Simulation summary

S segregated at the Σ3 (112)[1-10] symmetric tilt grain boundary in fcc Cu, area per solute atom of 0.63 nm²
functional: RPBE
remark: the same calculation in r2SCAN missed its lab check
segregation energy from a substitutional site in bulk Cu (negative if bound) (most stable site): -0.40 eV

Zn at the Cu(111)‖3C-SiC(111) coincidence interface, SiC being Si-terminated, solute at the most compressed of the Cu sites, 0.72 nm² of interface per solute, matching 13:9 surface unit cells, rotated 13.9°, SiC at -1.4% and -1.4% strain
functional: DFT (r2SCAN)
remark: not checked against measurements; an idealized interface, with no sites tried inside the SiC
segregation energy from a substitutional site in bulk Cu (negative if bound): 0.02 eV

Zn at the coincidence interface of Cu(111) with Ta-terminated WC-type TaN(0001), one solute atom per 0.66 nm², matched at 4:3 surface cells, rotated by 30°, TaN strained by -0.6% and -0.6%
functional: RPBE
remark: not checked against measurements; an idealized interface, with no sites tried inside the TaN
segregation energy from a substitutional site in bulk Cu (negative if bound) (most stable site): -0.05 eV